Computed values

When an m-Hf0.5Zr0.5O2 (111) slab in vacuum (P21/c, 3 cation layers) (cations ordered in alternating Hf and Zr planes, 4 H2O per surface, in-plane cell area 49 Å²) is calculated with r²SCAN+rVV10 (remark: not checked against measurements; sensitive to the arrangement of H), the layer-averaged bond length for cation layer 1 (layer 1 at the face with the higher vacuum level) is 2.135 Å, the layer-averaged bond length for cation layer 2 (layer 1 at the face with the higher vacuum level) is 2.129 Å and the layer-averaged bond length for cation layer 3 (layer 1 at the face with the higher vacuum level) is 2.135 Å.